Task: estimate the r2SCAN on HSE06 geometries result for a pair made of an aluminum substitutional on silicon and an arsenic substitutional on silicon in low quartz (SiO<sub>2</sub>) (charge +1, spin 1/2, about C1 symmetry, nucleus: O with 1 Si at 1.61 Å and 1 Al at 1.70 Å, 2.72 Å from the atom with the most spin) (remark: HSE06, which gave the structure, may spread the hole too far).
Answer: quadrupolar coupling constant χ of oxygen-17 -2.67 MHz and N↑ − N↓ in the atom's Voronoi cell 0.139 electrons